dinickel silicide (Pnma) (Co2Si structure, setting with c > a > b) was studied in r2SCAN, where its Bader charge of Ni (on the site beside 5 Si and 8 Ni, the lower of its 2 distinct values) equals -0.39 e, its Bader charge of Ni (on the site beside 5 Si and 8 Ni, the higher of its 2 distinct values) equals -0.20 e and its Si Bader charge in its SiNi_10 coordination unit equals 0.59 e.